Calculated properties

r2SCAN meta-GGA predicts that a sheet of Sr2PbSn3O6 (remark: doubtful: it includes the strain energy of another functional's geometry) has an energy of mixing from PbSnO2 and SrSnO2 as such sheets of -29.11 meV/atom.